DFT results

formula	case	method	remark	lower limit of log10 of the uptake rate on Mo(110) over that on dried SiO2 (550 °C)	upper limit of log10 of the uptake rate on Mo(110) over that on dried SiO2 (550 °C)
bare Mo(110) versus dried amorphous SiO2, with strained, exposed Si and 1.4 free OH per nm²	initial uptake of MoCl5 after the inhibitor (dimethylamino)trimethylsilane (100 Pa; a layer with a one-molecule gap in each cell wherever it stays, which leaves dried SiO2 with none), precursor at 10 Pa	transition-state theory on rev-vdW-DF2//r²SCAN+rVV10 (no better than guessing on published processes)	this method missed its lab check on sticking probabilities; first steps on ideal surfaces, not a film's selectivity; one patch of a glass that a learned potential made; the limits are for a further step that takes 1 s or no time; the slab has a lower form; this approach missed its lab check on selectivity; uptake on Mo(110) may be too high; uptake on dried SiO2 may be too high	0.0	1.6